Computed values

4H-SiC (P63mc) with a substitutional Se concentration of 1.3×10²¹/cm³ (2.78% of C lattice sites) (periodic array of neutral dopants, site beside 4 Si (hexagonal), at the undoped r2SCAN lattice, third-lowest competing form, site symmetry 3m) was studied in r2SCAN meta-GGA (remark: not checked against measurements), where its energy relative to the preferred form with site symmetry m equals 0.27 eV, its mean nearest-neighbour distance of selenium equals 2.264 Å, its minimum nearest-neighbour distance of Se equals 2.247 Å, its longest first-neighbour distance around the selenium atom equals 2.270 Å, its displacement of the Se atom from its ideal lattice site equals 0.04 Å and its magnetic moment per impurity atom equals 0.65 μ_B.
Si-doped AlN (P63mc, 1.39% of Al sites substituted, 6.7×10²⁰ cm⁻³) (periodic array of neutral dopants, at the undoped r2SCAN lattice, a competing form, site symmetry 3m) was studied in r2SCAN meta-GGA (remark: not checked against measurements), where its energy relative to the preferred form with site symmetry m equals 0.15 eV, its mean nearest-neighbour distance of silicon equals 1.780 Å, its minimum nearest-neighbour distance of Si equals 1.779 Å, its longest first-neighbour distance around the silicon atom equals 1.783 Å and its displacement of the Si atom from its ideal lattice site equals 0.01 Å.